Relaxed structures from a DFT study of the reaction Si-Si + HBr → Si-Br + H-Si of one molecule with one Si-Si bond in amorphous SiOₓ with x = 1.75 (modelled as Si40O70)

They can include metastable forms, forms that only their symmetry keeps from distorting, and reference structures, such as a clean host or a free molecule. Many lattices were held, and may come from another functional. Learned potentials proposed many of the starting structures, and made any amorphous part.

A cell of the film with the gas or its products, at a minimum along the reaction's path (1 Br, 1 H, 70 O and 40 Si atoms), relaxed in r2SCAN+rVV10:
112
Lattice="11.7108 -0.0934 -0.024 -0.0935 11.9076 -0.0671 -0.0239 -0.0672 11.7924" pbc="T T T"
Si 7.952 6.018 0.128
O 11.281 6.032 0.113
O 1.12 8.338 0.081
O 9.022 4.805 0.24
O 2.225 5.913 0.289
Si 8.398 0.33 0.489
O 4.213 4.208 0.453
Si 5.82 4.019 0.574
O 6.519 5.472 0.624
O 0.253 1.065 0.667
O 10.528 9.968 0.733
O 11.217 3.483 0.766
Si 6.358 9.94 0.846
O 6.913 11.473 0.828
O 8.361 7.285 1.032
Si 0.309 2.415 1.546
O 4.881 9.884 1.522
O 1.864 2.836 1.691
O 8.961 1.071 1.825
O 6.005 3.272 2.005
Si 7.796 8.464 1.995
Si 10.473 9.877 2.354
O 2.703 8.681 2.572
O 9.07 9.155 2.733
O 0.037 9.117 2.826
Si 3.907 9.759 2.792
O 11.214 1.974 2.898
Si 2.759 3.129 3.032
O 3.2 11.187 3.048
Si 9.968 0.942 3.104
O 6.851 7.823 3.145
O 10.466 11.333 3.069
Si 5.056 3.629 3.299
Si 1.352 8.465 3.476
O 1.991 4.45 3.588
O 5.101 5.235 3.584
O 1.062 6.895 3.726
O 2.566 1.712 3.82
O 4.842 9.345 4.057
Si 3.275 0.366 4.311
Si 5.937 8.19 4.438
O 9.163 1.32 4.462
O 5.697 2.932 4.626
Si 1.799 5.715 4.566
O 4.814 0.535 4.781
Si 4.825 6.198 4.875
O 1.62 9.2 4.88
O 3.215 6.362 5.058
Si 5.845 1.567 5.505
O 2.289 11.713 5.466
O 6.949 8.78 5.576
Si 8.114 0.946 5.659
O 8.094 11.222 5.694
O 0.89 5.231 5.821
Si 2.022 10.232 6.025
O 5.442 5.492 6.187
Br 2.978 3.349 6.295
Si 7.248 10.089 6.478
O 3.353 9.648 6.749
O 5.815 10.739 6.852
Si 0.943 4.082 7.043
O 5.355 1.736 7.068
O 8.553 1.653 7.082
O 0.81 10.347 7.086
O 7.201 3.908 7.334
O 11.036 4.018 7.285
Si 6.282 5.218 7.507
O 0.952 7.757 7.537
Si 4.49 10.32 7.669
O 7.185 6.523 7.838
O 8.041 9.745 7.833
Si 8.201 2.872 8.14
H 1.366 5.246 8.096
Si 0.415 9.201 8.135
O 1.16 3 8.316
O 10.549 9.066 8.276
O 3.902 11.694 8.287
Si 1.657 6.656 8.448
Si 4.723 1.231 8.478
O 9.629 5.807 8.511
O 3.257 6.658 8.47
Si 10.055 4.225 8.561
O 5.277 4.968 8.761
Si 9.035 8.972 8.839
O 4.922 9.248 8.775
Si 8.388 6.775 8.905
O 3.634 2.247 9.089
Si 2.089 2.482 9.512
O 1.227 9.427 9.504
O 5.93 1.072 9.554
Si 4.254 5.916 9.574
O 0.992 6.615 9.892
O 1.479 1.117 10.105
Si 7.078 2.091 10.105
O 10.696 4.043 10.067
O 5.039 7.132 10.305
Si 4.845 8.736 10.293
O 9.012 9.653 10.314
O 7.842 6.37 10.373
O 10.992 11.373 10.412
O 2.1 3.634 10.658
O 3.407 9.097 10.925
Si 1.839 9.429 11.002
O 8.113 1.326 11.089
O 6.349 3.181 11.07
O 6.066 9.391 11.107
Si 0.723 0.188 11.167
Si 3.098 4.771 11.238
Si 9.792 10.688 11.293
Si 0.952 6.706 11.513
Si 10.546 4.522 11.617
O 1.606 10.899 11.61

A cell of the film after the reaction (1 Br, 1 H, 70 O and 40 Si atoms), relaxed in r2SCAN+rVV10:
112
Lattice="11.7108 -0.0934 -0.024 -0.0935 11.9076 -0.0671 -0.0239 -0.0672 11.7924" pbc="T T T"
O 11.37 6.278 0.004
O 9.118 4.943 0.097
Si 7.974 6.09 0.106
O 1.323 8.531 0.214
O 0.164 1.415 0.421
O 4.239 4.241 0.427
O 2.241 5.934 0.364
Si 8.305 0.183 0.547
Si 5.84 4.018 0.524
O 6.573 5.453 0.575
O 10.668 10.026 0.759
Si 6.299 9.787 0.872
O 6.808 11.339 0.869
O 11.36 3.842 0.966
O 8.409 7.258 1.122
Si 0.3 2.566 1.53
O 4.821 9.626 1.538
O 1.885 2.773 1.79
O 8.88 0.911 1.882
O 6.063 3.283 1.958
Si 7.819 8.448 2.048
Si 10.54 9.877 2.377
O 9.079 9.248 2.689
O 11.13 1.993 2.786
O 2.682 8.564 2.766
O 0.007 8.992 2.904
Si 3.91 9.627 2.86
O 3.285 11.111 3.035
Si 9.962 0.906 3.102
Si 2.865 3.085 3.053
O 10.574 11.336 3.105
Si 5.138 3.639 3.264
O 6.966 7.812 3.268
O 5.204 5.239 3.592
Si 1.311 8.387 3.642
O 2.126 4.367 3.72
O 2.815 1.701 3.91
O 1.068 6.814 3.999
O 4.885 9.274 4.115
Si 3.472 0.293 4.294
O 9.172 1.314 4.465
Si 6.018 8.168 4.537
O 5.737 2.921 4.595
O 5.033 0.453 4.68
Si 1.925 5.618 4.702
Si 4.941 6.143 4.931
O 1.519 9.233 4.988
O 3.332 6.294 5.126
Si 5.895 1.574 5.497
O 2.531 11.65 5.477
Si 8.174 0.982 5.718
O 6.992 8.809 5.678
Br 0.389 1.838 5.831
O 8.148 11.256 5.764
O 1.204 4.952 5.997
Si 2.084 10.239 6.091
O 5.511 5.353 6.215
Si 7.266 10.15 6.542
O 3.398 9.575 6.783
O 5.818 10.818 6.823
Si 0.662 3.708 6.886
O 5.188 1.781 6.977
O 8.643 1.687 7.136
O 0.92 10.525 7.174
O 10.923 4.01 7.425
O 7.227 3.861 7.487
Si 6.312 5.182 7.582
O 1.043 7.972 7.598
Si 4.521 10.332 7.654
O 7.228 6.498 7.833
O 7.988 9.845 7.946
O 1.624 3.377 8.138
O 10.518 9.196 8.118
H 0.588 5.611 8.161
O 3.09 6.3 8.221
Si 0.406 9.361 8.164
Si 8.25 2.833 8.264
O 3.875 11.689 8.256
Si 4.703 1.225 8.428
Si 1.517 6.663 8.414
O 9.608 5.808 8.746
O 5.054 9.291 8.744
Si 10.047 4.239 8.761
O 5.29 5.015 8.825
Si 9.069 9.018 8.817
Si 8.371 6.84 8.939
O 3.675 2.237 9.134
O 5.952 1.03 9.446
Si 2.135 2.592 9.45
Si 4.078 5.877 9.469
O 0.974 9.616 9.638
O 1.284 1.266 9.819
O 1.373 6.954 9.986
Si 7.072 2 10.124
O 10.89 4.062 10.161
O 4.66 7.196 10.217
Si 4.764 8.798 10.244
O 7.738 6.596 10.412
O 9.137 9.558 10.351
O 10.868 11.506 10.412
O 2.087 3.598 10.726
O 3.389 9.469 10.758
Si 0.622 0.399 11.018
O 6.339 3.131 11.038
Si 1.812 9.668 11.013
O 6.034 9.234 11.134
O 8.007 1.19 11.161
Si 3.071 4.791 11.25
Si 9.809 10.662 11.334
Si 10.688 4.723 11.648
Si 1.114 6.911 11.565
O 1.549 11.177 11.552

A cell of the film after the gas was taken out (70 O and 40 Si atoms), relaxed in r2SCAN+rVV10:
110
Lattice="11.7108 -0.0934 -0.024 -0.0935 11.9076 -0.0671 -0.0239 -0.0672 11.7924" pbc="T T T"
Si 10.557 4.7 -0.007
O 1.139 8.43 0.016
O 2.123 5.932 0.243
Si 7.877 6.009 0.172
O 11.211 6.188 0.154
O 0.173 1.301 0.417
O 4.119 4.201 0.42
O 8.994 4.851 0.389
Si 8.348 0.313 0.544
Si 5.727 3.996 0.525
O 6.438 5.441 0.614
O 10.594 10.049 0.726
Si 6.275 9.955 0.867
O 6.842 11.483 0.852
O 11.314 3.705 0.987
O 8.252 7.309 1.032
Si 0.311 2.451 1.536
O 4.803 9.905 1.555
O 1.902 2.664 1.757
O 8.924 0.995 1.904
O 5.971 3.234 1.941
Si 7.728 8.5 1.992
Si 10.478 9.858 2.338
O 2.651 8.673 2.605
O 9.034 9.197 2.658
O -0.024 9.001 2.826
Si 3.842 9.768 2.835
O 11.223 1.892 2.853
Si 9.978 0.884 3.144
Si 2.809 3.074 3.051
O 3.143 11.207 3.112
O 10.503 11.284 3.116
O 6.834 7.861 3.181
Si 5.085 3.598 3.272
O 2.099 4.449 3.525
Si 1.311 8.427 3.518
O 5.146 5.206 3.569
O 1.077 6.855 3.859
O 2.638 1.802 4.063
O 4.782 9.322 4.091
Si 3.297 0.373 4.394
O 9.202 1.283 4.518
Si 5.912 8.198 4.471
O 5.717 2.907 4.604
Si 1.873 5.635 4.578
O 4.868 0.493 4.77
Si 4.88 6.15 4.879
O 1.573 9.241 4.872
O 3.272 6.263 5.108
Si 5.845 1.564 5.519
O 6.916 8.796 5.612
O 2.33 11.716 5.557
Si 8.133 0.955 5.718
O 1.097 4.893 5.791
O 8.085 11.231 5.779
Si 1.974 10.231 6.056
O 5.486 5.409 6.174
Si 7.201 10.102 6.525
O 3.285 9.614 6.795
O 5.751 10.757 6.829
O 5.223 1.774 7.035
O 8.575 1.688 7.128
O 0.717 10.35 7.054
Si 0.916 4.529 7.359
O 7.173 3.892 7.451
O 0.853 7.756 7.506
O 11.091 3.992 7.584
Si 6.256 5.212 7.553
Si 4.447 10.304 7.668
O 1.759 3.249 7.934
O 7.167 6.517 7.859
O 7.932 9.751 7.913
Si 0.324 9.184 8.092
Si 8.205 2.871 8.223
O 10.451 9.08 8.244
O 3.877 11.678 8.303
Si 1.479 6.517 8.357
Si 4.739 1.194 8.478
O 3.106 6.656 8.47
O 9.603 5.823 8.618
Si 10.012 4.248 8.758
O 5.19 5.033 8.759
O 4.947 9.239 8.752
Si 8.97 8.979 8.88
Si 8.336 6.78 8.962
O 3.715 2.196 9.205
Si 2.156 2.568 9.357
O 6.002 0.998 9.483
O 1.124 9.474 9.45
Si 4.131 5.968 9.551
O 1.273 1.272 9.782
O 0.864 6.624 9.852
Si 7.063 2.059 10.127
O 10.64 4.057 10.261
O 4.891 7.178 10.33
Si 4.78 8.787 10.283
O 10.869 11.457 10.334
O 7.772 6.314 10.404
O 8.993 9.636 10.367
O 2.031 3.655 10.563
O 3.362 9.296 10.849
Si 1.779 9.559 10.914
Si 0.621 0.351 10.951
O 6.244 3.154 11.015
O 6.002 9.401 11.129
O 8.063 1.356 11.187
Si 3.014 4.797 11.198
Si 9.768 10.718 11.301
O 1.528 11.081 11.418
Si 0.893 6.795 11.457

A cell of the film with the gas or its products, at a minimum along the reaction's path (1 Br, 1 H, 70 O and 40 Si atoms), relaxed in r2SCAN+rVV10:
112
Lattice="11.7661 0.1182 -0.249 0.117 11.8672 0.2287 -0.248 0.2287 11.9931" pbc="T T T"
O 2.594 5.602 0.13
O 10.892 8.369 0.193
O 5.667 10.938 0.309
H 7.914 3.412 0.42
O 3.277 0.45 0.567
Si 9.45 7.879 0.751
O 8.161 1.354 0.938
O 0.124 5.333 1.021
O 4.84 8.139 1.021
O 4.671 4.258 1.101
Si 4.79 11.757 1.411
O 8.696 9.056 1.553
O 9.721 6.597 1.711
O 5.669 1.043 1.756
Si 11.093 5.798 2.131
Si 7.234 0.808 2.185
O 5.995 6.271 2.342
Si 5.492 4.74 2.383
Si 5.323 7.744 2.525
O 6.788 3.807 2.569
O 4.429 10.792 2.65
O 7.62 11.111 2.693
O 10.843 4.358 2.849
Si 7.914 9.534 2.886
O 6.524 8.718 3.052
O 2.035 7.176 3.476
O 11.466 8.752 3.468
O 7.535 1.591 3.567
O 4.529 4.582 3.674
Si 0.435 7.151 3.811
O 10.342 1.882 3.886
Si 7.391 3.165 3.925
Si 3.464 7.746 4.023
Si 10.332 3.499 4.126
O 8.901 9.268 4.147
Si 4.003 10.672 4.194
O 8.767 3.87 4.315
O 3.16 9.31 4.361
O 10.707 11.129 4.399
Si 10.464 9.536 4.504
O 3.059 11.894 4.654
Si 10.807 0.685 4.883
O 6.428 3.491 5.177
Si 4.905 4.059 5.172
O 5.311 10.554 5.155
O 0.607 0.909 5.307
O 3.986 2.755 5.419
O 0.197 6.712 5.381
O 3.903 6.998 5.396
Si 2.072 0.438 5.748
O 10.818 8.999 6.005
Si 11.17 4.048 6.212
O 10.062 0.675 6.347
O 0.954 4.382 6.469
Si 4.338 5.891 6.505
O 1.685 8.444 6.55
Si 0.208 7.776 6.616
Si 3.23 2.153 6.742
O 6.569 8.809 6.743
Si 5.512 10.037 6.682
O 10.14 5.168 6.77
O 1.994 11.025 6.944
O 7.96 6.508 7.14
O 11.122 2.813 7.279
O 4.092 9.492 7.278
O 3.105 5.409 7.449
Si 2.478 9.562 7.397
Si 2.168 4.074 7.497
O 5.397 6.57 7.515
O 6.053 11.305 7.522
Si 6.742 7.453 7.628
Si 10.173 1.575 7.724
O 4.301 1.504 7.786
Si 8.996 5.488 7.862
O 6.884 1.84 7.954
O -0.028 7.155 8.077
Si 5.68 0.779 8.166
O 8.265 4.115 8.354
Si 8.211 2.502 8.628
O 1.971 9.332 8.901
O 10.921 0.828 8.967
O 1.579 3.872 8.982
O 9.691 6.27 9.111
O 7.028 7.86 9.153
Si 11.113 7.045 9.318
O 5.57 0.329 9.711
O 2.29 1.664 10.243
O 8.136 2.183 10.239
O 10.941 10.346 10.214
Si 2.118 3.252 10.36
O 0.309 5.95 10.437
Si 2.438 9.405 10.432
O 3.797 8.579 10.556
O 7.136 10.049 10.6
Si 11.043 11.909 10.617
O 3.551 3.947 10.704
Si 6.99 8.427 10.661
Si 11.371 8.881 10.756
O 2.768 10.941 10.785
Si 6.514 11.453 11.12
Si 2.104 0.412 11.246
O 4.773 6.285 11.25
O 9.665 0.402 11.332
O 1.218 8.819 11.326
Si 8.167 1.024 11.398
O 0.507 0.241 11.497
O 1.039 3.674 11.507
O 8.263 7.794 11.457
Si 4.917 7.885 11.488
Br 7.871 4.882 11.74
Si 3.78 5.14 11.774
Si 0.853 5.275 11.795

A cell of the film after the reaction (1 Br, 1 H, 70 O and 40 Si atoms), relaxed in r2SCAN+rVV10:
112
Lattice="11.7661 0.1182 -0.249 0.117 11.8672 0.2287 -0.248 0.2287 11.9931" pbc="T T T"
O 2.504 5.624 0.208
O 10.8 8.263 0.175
O 5.613 10.996 0.316
O 3.283 0.592 0.585
O 11.784 5.478 0.75
Si 9.377 7.783 0.785
O 4.88 8.179 1.041
O 8.31 1.417 1.115
O 4.584 4.304 1.199
Si 4.776 11.85 1.436
O 8.676 9.009 1.56
O 9.658 6.529 1.784
O 5.717 1.022 1.862
Si 11.083 5.804 2.163
Si 7.295 0.835 2.26
O 6.04 6.297 2.318
Si 5.509 4.774 2.413
Si 5.365 7.766 2.542
O 6.799 3.829 2.583
O 4.358 10.829 2.611
O 7.683 11.126 2.705
O 10.918 4.354 2.876
Si 7.95 9.549 2.9
O 6.553 8.742 3.091
O 2.072 7.175 3.444
O 11.513 8.777 3.448
O 7.541 1.613 3.66
O 4.581 4.68 3.734
Si 0.476 7.175 3.804
O 10.373 1.894 3.901
Si 7.42 3.204 3.945
Si 3.484 7.77 4.019
Si 10.372 3.507 4.143
O 8.965 9.31 4.145
Si 3.999 10.684 4.168
O 8.811 3.905 4.299
O 3.135 9.334 4.33
O 10.811 11.165 4.399
Si 10.531 9.577 4.492
O 3.129 11.929 4.702
Si 10.899 0.719 4.89
O 5.339 10.504 5.07
O 6.484 3.567 5.214
Si 4.958 4.128 5.215
O 0.692 1.003 5.29
O 4.036 2.819 5.433
O 0.291 6.775 5.39
O 3.911 7.056 5.415
Si 2.139 0.511 5.78
O 10.887 9.05 5.994
Si 11.254 4.082 6.2
O 10.182 0.698 6.366
O 1.039 4.424 6.432
Si 4.371 5.96 6.526
Si 0.284 7.844 6.621
O 1.758 8.52 6.596
Si 5.556 10.132 6.632
O 10.233 5.229 6.73
Si 3.322 2.226 6.782
O 6.617 8.92 6.789
O 8.032 6.637 7.046
O 1.991 11.11 6.974
O 11.247 2.854 7.28
O 4.141 9.651 7.302
O 6.128 11.488 7.304
Si 2.52 9.666 7.437
Si 2.221 4.14 7.508
O 3.15 5.484 7.49
O 5.454 6.652 7.499
Si 6.802 7.529 7.607
Si 10.276 1.627 7.724
O 4.464 1.674 7.814
Si 9.044 5.585 7.761
Si 5.776 0.811 8.146
O 0.018 7.233 8.08
O 7.068 1.77 8.243
O 8.252 4.222 8.17
Si 8.388 2.655 8.617
O 2.003 9.453 8.939
O 10.945 0.858 9.002
O 1.571 3.949 8.969
O 9.703 6.33 9.051
O 7.096 7.846 9.155
Si 11.099 7.142 9.295
O 5.607 11.894 9.767
O 2.194 1.707 10.248
O 8.724 2.654 10.228
Si 2.023 3.298 10.362
O 0.291 6.074 10.448
O 10.774 10.461 10.418
Si 2.383 9.478 10.494
O 3.716 8.605 10.638
Si 6.95 8.294 10.693
O 7.117 9.923 10.737
Si 10.956 12.049 10.715
O 3.435 3.978 10.785
Si 11.267 8.962 10.781
O 2.723 10.994 10.912
Si 6.332 11.282 11.041
Br 6.093 2.685 11.19
Si 2.048 0.494 11.312
O 4.687 6.271 11.308
O 1.119 8.908 11.33
H 7.551 12.112 11.324
O 9.579 0.678 11.367
Si 8.25 1.683 11.478
O 0.903 3.734 11.462
Si 4.854 7.868 11.51
O 0.451 0.328 11.586
O 8.14 7.603 11.556
Si 0.772 5.332 11.792
Si 3.683 5.149 11.863

A cell of the film with the gas or its products, at a minimum along the reaction's path (1 Br, 1 H, 70 O and 40 Si atoms), relaxed in r2SCAN+rVV10:
112
Lattice="11.7661 0.1182 -0.249 0.117 11.8672 0.2287 -0.248 0.2287 11.9931" pbc="T T T"
O 10.822 8.36 0.185
O 2.702 5.548 0.314
O 5.602 11.013 0.275
O 3.214 0.494 0.544
Si 9.381 7.819 0.698
O 8.145 1.441 0.938
O 4.893 4.18 1.007
O 4.682 8.226 1.048
O 0.181 5.318 1.081
Si 4.734 11.822 1.39
O 9.663 6.467 1.549
O 8.649 8.956 1.574
O 5.622 1.114 1.708
Si 7.187 0.85 2.118
Si 11.036 5.781 2.122
O 5.943 6.335 2.176
Si 5.597 4.768 2.322
Si 5.249 7.775 2.506
O 7.562 11.132 2.525
O 6.94 3.93 2.617
O 4.387 10.875 2.647
Si 7.844 9.576 2.825
O 10.727 4.369 2.869
O 6.438 8.783 3.017
O 7.475 1.56 3.538
O 1.95 7.197 3.483
O 11.348 8.749 3.463
O 4.576 4.612 3.571
Si 0.347 7.162 3.818
O 10.426 1.881 3.866
Si 7.376 3.118 3.953
Si 3.395 7.757 4.006
O 8.813 9.455 4.132
Si 10.334 3.483 4.167
Si 3.96 10.691 4.182
O 3.106 9.332 4.307
O 10.749 11.145 4.447
O 8.762 3.685 4.496
Br 8.112 6.437 4.514
Si 10.396 9.575 4.51
O 3.028 11.904 4.688
Si 10.82 0.708 4.918
H 7.922 7.769 4.994
O 6.332 3.399 5.147
Si 4.857 4.078 5.084
O 5.265 10.527 5.143
O 3.837 2.849 5.327
O 0.606 0.915 5.424
O 0.144 6.738 5.394
O 3.849 7.035 5.389
Si 2.09 0.463 5.807
O 10.704 8.985 6.004
Si 11.172 4.104 6.241
O 10.008 0.754 6.345
Si 4.357 5.905 6.443
O 0.952 4.457 6.484
O 1.593 8.532 6.527
Si 0.141 7.809 6.624
Si 3.224 2.224 6.718
O 6.579 8.835 6.738
Si 5.475 10.033 6.675
O 10.133 5.205 6.828
O 2.071 11.073 7.039
O 11.141 2.858 7.3
O 4.074 9.434 7.277
O 3.154 5.443 7.439
O 5.5 6.522 7.398
Si 2.458 9.564 7.418
Si 2.178 4.137 7.496
O 8.101 6.709 7.484
O 5.988 11.33 7.49
O 4.38 1.644 7.71
Si 10.164 1.637 7.731
Si 6.728 7.517 7.698
O 6.949 1.822 7.961
Si 9.069 5.527 8.002
Si 5.69 0.82 8.13
O -0.045 7.187 8.096
O 8.23 4.187 8.388
Si 8.215 2.573 8.657
O 10.91 0.834 8.934
O 1.927 9.299 8.91
O 1.578 3.958 8.98
O 6.73 8.022 9.212
O 9.886 6.116 9.284
Si 11.219 7.055 9.382
O 5.536 0.359 9.668
O 2.272 1.725 10.215
O 10.859 10.38 10.246
O 8.094 2.364 10.284
Si 2.127 3.317 10.344
Si 2.388 9.457 10.44
O 0.533 6.107 10.529
O 3.728 8.607 10.572
Si 10.993 11.954 10.602
O 3.568 4.005 10.675
Si 6.896 8.526 10.729
O 7.157 10.134 10.693
O 2.726 11.007 10.719
Si 11.335 8.927 10.779
Si 6.481 11.549 11.118
Si 2.062 0.467 11.207
O 9.61 0.506 11.282
O 4.785 6.35 11.28
Si 8.123 1.158 11.394
O 8.172 7.774 11.413
O 1.172 8.934 11.377
O 0.466 0.291 11.466
O 1.067 3.729 11.508
Si 4.84 7.96 11.54
Si 3.866 5.137 11.795
Si 0.953 5.318 11.877

A cell of the film with the gas or its products, at a minimum along the reaction's path (1 Br, 1 H, 70 O and 40 Si atoms), relaxed in r2SCAN+rVV10:
112
Lattice="11.7661 0.1182 -0.249 0.117 11.8672 0.2287 -0.248 0.2287 11.9931" pbc="T T T"
O 2.702 5.568 0.235
O 10.847 8.385 0.201
O 5.606 11.013 0.257
O 3.227 0.518 0.522
Si 9.41 7.834 0.719
O 8.148 1.456 0.934
O 4.898 4.228 1.022
O 4.746 8.216 1.011
O 0.238 5.272 1.133
Si 4.74 11.833 1.368
O 9.699 6.443 1.5
O 8.682 8.936 1.638
O 5.624 1.128 1.679
Si 7.183 0.859 2.109
Si 11.046 5.752 2.135
O 5.993 6.357 2.215
Si 5.621 4.793 2.337
Si 5.275 7.799 2.495
O 7.559 11.141 2.492
O 6.955 3.941 2.638
O 4.379 10.895 2.628
O 10.693 4.339 2.863
Si 7.859 9.596 2.864
O 6.437 8.821 3.027
O 7.436 1.562 3.538
O 1.945 7.208 3.469
O 11.332 8.731 3.479
O 4.585 4.643 3.574
O 10.447 1.85 3.845
Si 0.343 7.152 3.827
Si 7.375 3.12 3.976
Si 3.393 7.778 3.979
Si 10.329 3.449 4.167
Br 8.418 6.552 4.197
O 8.827 9.579 4.169
Si 3.951 10.714 4.164
O 3.101 9.351 4.285
Si 10.409 9.58 4.537
O 10.872 11.126 4.5
O 8.771 3.591 4.573
O 3.018 11.926 4.675
Si 10.862 0.714 4.928
Si 4.854 4.109 5.087
O 5.254 10.558 5.129
O 6.331 3.438 5.163
O 3.837 2.878 5.326
O 0.177 6.73 5.408
O 3.855 7.064 5.367
O 0.63 1 5.454
H 8.401 6.725 5.633
Si 2.103 0.491 5.806
O 10.705 8.958 6.025
Si 11.182 4.095 6.228
O 10.033 0.768 6.347
Si 4.341 5.941 6.435
O 0.957 4.454 6.484
O 1.604 8.54 6.527
Si 0.161 7.802 6.633
Si 3.24 2.247 6.722
O 6.572 8.87 6.734
Si 5.47 10.066 6.658
O 10.139 5.211 6.803
O 2.052 11.09 7.019
O 11.146 2.881 7.322
O 8.061 6.657 7.28
O 4.072 9.47 7.268
O 3.137 5.481 7.428
O 5.47 6.57 7.406
Si 2.457 9.588 7.408
Si 2.184 4.157 7.499
O 5.984 11.361 7.476
Si 6.732 7.535 7.648
Si 10.176 1.648 7.733
O 4.401 1.688 7.716
O 6.966 1.835 7.951
Si 9.053 5.534 7.951
Si 5.7 0.844 8.125
O -0.013 7.176 8.109
O 8.232 4.202 8.383
Si 8.226 2.582 8.655
O 10.916 0.843 8.938
O 1.932 9.325 8.902
O 1.608 3.99 8.993
O 9.792 6.23 9.217
O 6.906 7.959 9.175
Si 11.186 7.076 9.378
O 5.548 0.382 9.662
O 2.275 1.718 10.181
O 10.878 10.389 10.25
O 8.103 2.37 10.28
Si 2.152 3.31 10.341
Si 2.403 9.456 10.43
O 3.745 8.602 10.546
O 0.413 6.058 10.551
O 7.143 10.137 10.639
Si 11.003 11.963 10.605
O 3.601 3.973 10.689
Si 6.937 8.52 10.688
O 2.739 11.001 10.729
Si 11.348 8.936 10.785
Si 6.487 11.55 11.105
Si 2.071 0.472 11.193
O 4.81 6.34 11.245
O 9.619 0.513 11.285
Si 8.13 1.164 11.394
O 8.196 7.814 11.435
O 1.191 8.916 11.363
O 0.478 0.299 11.464
O 1.091 3.709 11.509
Si 4.872 7.95 11.495
Si 3.88 5.14 11.779
Si 0.945 5.297 11.875

A cell of the film after the reaction (1 Br, 1 H, 70 O and 40 Si atoms), relaxed in r2SCAN+rVV10:
112
Lattice="11.7661 0.1182 -0.249 0.117 11.8672 0.2287 -0.248 0.2287 11.9931" pbc="T T T"
O 11.149 8.162 0.137
O 5.652 11.03 0.253
O 2.573 5.552 0.42
O 3.259 0.408 0.569
Si 9.657 8.045 0.717
O 8.15 1.468 0.921
O 11.793 5.424 0.884
O 4.804 4.145 1.006
O 4.942 7.984 1.371
Si 4.795 11.779 1.415
O 9.462 9.466 1.485
O 9.617 6.717 1.665
O 5.661 1.078 1.768
O 6.433 5.995 1.884
Si 7.246 0.861 2.134
O 7.243 8.607 2.113
Si 5.714 4.584 2.248
Si 10.911 5.843 2.175
Si 6.13 7.495 2.382
O 7.661 11.148 2.463
O 6.93 3.596 2.589
Si 8.315 9.706 2.597
O 4.48 10.803 2.653
O 10.517 4.44 2.889
H 4.12 6.856 3.136
O 1.771 7.121 3.508
O 7.592 1.43 3.615
O 4.763 4.643 3.56
O 11.412 8.824 3.559
Si 0.211 7.166 3.889
O 10.493 1.968 3.963
Si 7.382 2.983 4.027
Si 3.225 7.447 4.107
O 8.896 9.421 4.081
Si 10.271 3.561 4.227
O 3.4 9.04 4.187
Si 4.118 10.471 4.179
O 10.706 11.216 4.459
O 8.694 3.695 4.596
Br 6.487 7.277 4.562
Si 10.429 9.638 4.575
O 3.107 11.558 4.827
Si 10.89 0.747 4.955
Si 4.886 4.08 5.09
O 5.479 10.393 5.077
O 6.284 3.246 5.174
O 3.738 2.945 5.281
O 0.712 0.812 5.376
O 0.035 6.777 5.471
O 3.457 6.789 5.562
Si 2.169 0.338 5.853
O 10.712 9.081 6.086
Si 11.179 4.202 6.253
O 10.117 0.766 6.402
O 0.965 4.545 6.52
O 1.575 8.631 6.519
Si 4.322 5.832 6.555
Si 3.206 2.217 6.666
Si 0.139 7.878 6.663
Si 5.558 10.09 6.675
O 10.128 5.287 6.835
O 6.659 8.977 7.08
O 4.107 9.484 7.106
O 11.151 2.924 7.278
O 7.978 6.648 7.332
O 2.071 11.098 7.255
O 5.374 6.676 7.45
Si 2.529 9.561 7.435
O 5.908 11.487 7.396
Si 2.128 4.054 7.545
O 3.266 5.215 7.629
O 4.428 1.829 7.679
Si 10.228 1.68 7.768
Si 6.702 7.522 7.806
O 7.004 1.875 7.949
Si 9.03 5.598 7.974
Si 5.694 0.938 8.099
O 0.034 7.208 8.115
O 8.279 4.228 8.426
Si 8.262 2.611 8.672
O 2.271 9.087 8.943
O 10.978 0.887 8.982
O 1.454 3.896 9.001
O 9.8 6.313 9.223
Si 11.223 7.107 9.373
O 6.852 7.749 9.388
O 5.537 0.449 9.633
O 2.298 1.79 10.305
O 8.118 2.385 10.291
O 10.929 10.403 10.316
Si 2.037 3.362 10.393
Si 2.557 9.519 10.462
O 7.034 10.135 10.523
O 0.423 6.078 10.573
O 2.695 11.117 10.556
Si 11.044 11.987 10.646
O 3.44 4.126 10.685
Si 11.503 8.947 10.734
Si 6.965 8.526 10.8
O 3.933 8.896 10.944
Si 6.478 11.568 11.05
Si 2.092 0.491 11.225
O 9.635 0.529 11.289
O 4.642 6.415 11.345
O 1.323 8.977 11.338
Si 8.141 1.164 11.384
O 0.504 0.316 11.531
O 8.346 8.078 11.517
O 0.966 3.738 11.56
Si 4.946 7.959 11.753
Si 3.744 5.188 11.86
Si 0.83 5.322 11.949
